Computed values

## KLaO6Ti2 (P4/mmm), +3% biaxial strain in the (100) plane
GGA-PBE results
remark: doubtful
electron effective mass m*: 0.59 m_0

## vacancy-ordered double perovskite Cs2I6Zr
GGA-PBEsol results
remark: doubtful
electron effective mass m*: 0.97 m_0

## NaLiNb2O6 (R3), -3.6% biaxial strain in the (0001) plane, other dimensions held
GGA-PBEsol results
remark: doubtful
electron effective mass m*: 1.59 m_0

## In4SSe3 (P3m1)
PBEsol+D3 results
remark: doubtful: the gap is so narrow that the bands may be inverted
electron effective mass m*: 0.07 m_0

## rock-salt BaS (Fm-3m), +1.5% biaxial strain in the (001) plane
GGA-PBEsol results
remark: doubtful
electron effective mass m*: 0.41 m_0

## AlCaF6Li (LiCAF), +1.5% biaxial strain in the (0001) plane, other dimensions held
GGA-PBEsol results
electron effective mass m*: 0.58 m_0

## Sc5In2N7 (R-3m), +1.5% biaxial strain in the (0001) plane
r2SCAN meta-GGA results
electron effective mass m*: 0.55 m_0

## BGaN3Sc (P3m1)
GGA-PBE results
electron effective mass m*: 0.27 m_0

## MoSSe, two-dimensional (2D) nanosheet, +2% biaxial strain in its plane
r2SCAN meta-GGA results
electron effective mass m*: 0.43 m_0

## Ge3N8Si3 (P-6), -0.75% biaxial strain in the (0001) plane
AM05 results
electron effective mass m*: 0.38 m_0

## CaSrF2I2 (R-3m)
PBE+D3 results
electron effective mass m*: 0.79 m_0

## Y2ScInN4 (R3m)
DFT-LDA results
electron effective mass m*: 0.37 m_0

## AlLi3SrTe4 (P-43m), +2% biaxial strain in the (001) plane, other dimensions held
GGA-PBE results
electron effective mass m*: 0.31 m_0

## Na6O8SiW (P2), -0.5% biaxial strain in the (100) plane
DFT-LDA results
electron effective mass m*: 3.18 m_0

## CdO6Sn5 (P4mm)
r2SCAN meta-GGA results
remark: doubtful: the gap is so narrow that the bands may be inverted
electron effective mass m*: 1.16 m_0

## F4MgZn (I4_1/amd), at 7.5 GPa
GGA-PBE results
electron effective mass m*: 0.47 m_0

## Ge4SSeTe2 (Pm)
r2SCAN+rVV10 results
electron effective mass m*: 0.22 m_0

## Al2AsGaP2 (P3m1), +1.5% biaxial strain in the (10-10) plane
GGA-PBE results
electron effective mass m*: 0.37 m_0

## θ-Al2O3 (C2/m)
r2SCAN meta-GGA results
electron effective mass m*: 0.39 m_0

## Ta3NbO10 (Pmm2), +1.5% uniaxial strain along [001]
r2SCAN meta-GGA results
electron effective mass m*: 0.61 m_0

## AgAsHgS3 (Cc), -4.5% biaxial strain in the (001) plane, other dimensions held
r2SCAN meta-GGA results
electron effective mass m*: 0.84 m_0

## HfLaNaO6Ti (F-43m)
GGA-PBE results
remark: doubtful
electron effective mass m*: 0.67 m_0

## O2Sr (I4/mmm)
r2SCAN meta-GGA results
electron effective mass m*: 0.59 m_0

## Al2AsP (P3m1)
GGA-PBEsol results
electron effective mass m*: 0.36 m_0

## Ga2AlN3 (P3m1), +3% uniaxial strain along [11-20]
GGA-PBE results
electron effective mass m*: 0.21 m_0

## K2NbO6Ta (R3m), -1.5% biaxial strain in the (0001) plane
DFT-LDA results
remark: doubtful
electron effective mass m*: 0.46 m_0

## O2SnZn (P4mm), at 1.5 GPa
GLLB-SC results
electron effective mass m*: 0.55 m_0

## wurtzite GaP, -0.5% biaxial strain in the (0001) plane
RPBE results
electron effective mass m*: 0.19 m_0
experiment: GaP (F-43m): electron mass 0.25 m_e (n-type, cyclotron mass, B along [100], pulsed-field cyclotron resonance)

## K3Nb2O9Ta (Cm), +3% biaxial strain in the (001) plane
GGA-PBE results
electron effective mass m*: 0.55 m_0

## Mg2O4Si (P-3m1), +2% uniaxial strain along [0001], other dimensions held
GGA-PBEsol results
electron effective mass m*: 0.40 m_0

## AlIn3O6 (R3), +0.8% biaxial strain in the (0001) plane
DFT-LDA results
electron effective mass m*: 0.18 m_0

## Al2InN4Sc (P3m1)
GGA-PBE results
electron effective mass m*: 0.30 m_0